DFT (LDA) gives BiSrBaAsO$_6$ (No. 146) an orientationally averaged effective hole mass (harmonic average) of 0.960 m0. r2SCAN+D3(BJ) gives Ga2PbBr6 (R3) an orientationally averaged effective hole mass (harmonic average) of 1.089 m0. DFT-PBEsol gives Na2GeSeTe (P21/m) (remark: doubtful) an orientationally averaged effective hole mass (harmonic average) of 0.288 m0. DFT-r2SCAN predicts that Al2Te4Se (I4/m) has an orientationally averaged effective hole mass (harmonic average) of 0.464 m0, a highest zone-center phonon frequency of the computed cell of 346.7 cm-1 and an alloy formation enthalpy from the I4/m parent compounds Al$_2$Se$_5$ and Al$_2$Te$_5$ of 98.35 meV/atom. DFT (LDA) predicts that CdNa$_2$GeSe$_4$ (No. 82) (remark: doubtful) has an orientationally averaged effective hole mass (harmonic average) of 0.459 m0. r2SCAN+D4 gives Au$_2$Li$_6$IBr$_3$ (No. 5) an orientationally averaged effective hole mass (harmonic average) of 0.726 m0. rMS-RPBEl gives PbCa$_3$F$_8$ (No. 221) an orientationally averaged effective hole mass (harmonic average) of 2.372 m0 and an alloy formation enthalpy from the Fm$\bar{3}$m parent compounds CaF$_2$ and PbF$_2$ of 13.24 meV/atom. DFT-PBEsol predicts that La$_2$Ba$_2$O$_5$ (No. 12) has an orientationally averaged effective hole mass (harmonic average) of 1.214 m0, a G$_{VRH}$ of 33.19 GPa, a polycrystalline Young's modulus (Hill) of 89.12 GPa, a Hill-averaged Poisson ratio of 0.343 and a v$_L$ (polycrystal) of 4.766 km s⁻¹. DFT-r2SCAN predicts that NaLaScNbO6 (R3) has an orientationally averaged effective hole mass (harmonic average) of 2.132 m0 and a highest zone-center phonon frequency of the computed cell of 715.5 cm-1. TASK predicts that Cs$_3$FBr$_2$ (No. 164) (remark: doubtful) has an orientationally averaged effective hole mass (harmonic average) of 3.107 m0. DFT-r2SCAN predicts that SrSn4Se5 (Immm) has an orientationally averaged effective hole mass (harmonic average) of 0.101 m0. DFT-r2SCAN predicts that CsNO$_2$ (cesium nitrite) (No. 8) (remark: doubtful) has an orientationally averaged effective hole mass (harmonic average) of 3.618 m0. TASK gives Al$_3$N$_2$P (No. 44) an orientationally averaged effective hole mass (harmonic average) of 0.308 m0. DFT-PBEsol gives LiGeP (No. 156) an orientationally averaged effective hole mass (harmonic average) of 0.501 m0, a G$_{VRH}$ of 24.39 GPa, a polycrystalline Young's modulus (Hill) of 61.18 GPa, a second-order elastic constant C$_{11}$ of 120.3 GPa and a second-order elastic constant C$_{12}$ of 28.03 GPa. DFT-PBEsol gives CdCa$_2$TeO$_6$ (No. 225) (remark: doubtful) an orientationally averaged effective hole mass (harmonic average) of 1.214 m0. DFT-r2SCAN predicts that MgGa2SnN4 (Pmm2) (remark: doubtful) has an orientationally averaged effective hole mass (harmonic average) of 1.230 m0. DFT-PBEsol gives SnRb$_2$BrI$_3$ (No. 71) an orientationally averaged effective hole mass (harmonic average) of 0.106 m0. DFT-PBEsol predicts that GaAl$_3$SrBaO$_8$ (No. 143) has an orientationally averaged effective hole mass (harmonic average) of 2.177 m0, a G$_{VRH}$ of 46.88 GPa, a polycrystalline Young's modulus (Hill) of 121.9 GPa, a highest zone-center phonon frequency of the computed cell of 908.6 cm-1, a Hill-averaged Poisson ratio of 0.300 and a v$_L$ (polycrystal) of 6.139 km s⁻¹. DFT-PBEsol gives GaIn$_4$BP$_6$ (No. 21) an orientationally averaged effective hole mass (harmonic average) of 0.164 m0, a G$_{VRH}$ of 39.39 GPa, a polycrystalline Young's modulus (Hill) of 101.3 GPa, a Hill-averaged Poisson ratio of 0.285 and a Vickers hardness predicted by an empirical model of 5.949 GPa. r2SCAN+D3(BJ) gives In2Si2Te3S3 (Cm) an orientationally averaged effective hole mass (harmonic average) of 0.560 m0, a highest zone-center phonon frequency of the computed cell of 538.7 cm-1 and an alloy formation enthalpy from the P$\bar{3}$1m parent compounds InSiTe$_3$ and InSiS$_3$ of 21.80 meV/atom. WC gives Lu$_2$Si$_2$Se$_7$ (No. 12) an orientationally averaged effective hole mass (harmonic average) of 0.377 m0. MGGAC predicts that H$_2$InBr$_5$ (No. 1) has an orientationally averaged effective hole mass (harmonic average) of 1.595 m0. HSE12s gives IrBa$_2$H$_5$ (No. 107) (remark: doubtful) an orientationally averaged effective hole mass (harmonic average) of 1.174 m0. DFT-r2SCAN predicts that Sr$_2$BaO$_3$ (No. 71) (remark: doubtful) has an orientationally averaged effective hole mass (harmonic average) of 0.958 m0. r2SCAN+D3(BJ) predicts that Zn6SeTe5 (R3) has an orientationally averaged effective hole mass (harmonic average) of 0.284 m0. DFT-r2SCAN predicts that YLiSSe (No. 160) has an orientationally averaged effective hole mass (harmonic average) of 0.865 m0. DFT-r2SCAN gives CaSr$_2$BaS$_4$ (No. 65) an orientationally averaged effective hole mass (harmonic average) of 0.572 m0, a highest zone-center phonon frequency of the computed cell of 250.3 cm-1 and an alloy formation enthalpy from the Cmmm parent compounds BaSr$_3$S$_4$ and BaCa$_3$S$_4$ of -5.245 meV/atom. DFT-r2SCAN gives Bi$_2$RbCsF$_8$ (No. 5) (remark: doubtful) an orientationally averaged effective hole mass (harmonic average) of 2.275 m0. DFT-PBEsol gives Mg2Be3S4Se (Imm2) an orientationally averaged effective hole mass (harmonic average) of 0.735 m0, a G$_{VRH}$ of 32.84 GPa, a polycrystalline Young's modulus (Hill) of 86.01 GPa, a Hill-averaged Poisson ratio of 0.310 and a v$_L$ (polycrystal) of 6.714 km s⁻¹. optPBE-vdW gives PbSnCa$_4$Te$_6$ (No. 12) an orientationally averaged effective hole mass (harmonic average) of 0.225 m0, a highest zone-center phonon frequency of the computed cell of 185.4 cm-1 and an alloy formation enthalpy from the Immm parent compounds Ca$_2$SnTe$_3$ and Ca$_2$PbTe$_3$ of 0.122 meV/atom. DFT-PBEsol gives PbCd5Te3S3 (P1) an orientationally averaged effective hole mass (harmonic average) of 0.813 m0, a G$_{VRH}$ of 11.91 GPa, a polycrystalline Young's modulus (Hill) of 32.78 GPa, a highest zone-center phonon frequency of the computed cell of 288.9 cm-1, an alloy formation enthalpy from the R3 parent compounds PbCd$_5$S$_6$ and PbCd$_5$Te$_6$ of -6.749 meV/atom and a Hill-averaged Poisson ratio of 0.377. DFT-PBEsol gives Rb$_2$SF$_4$Cl$_2$ (No. 87) an orientationally averaged effective hole mass (harmonic average) of 2.173 m0.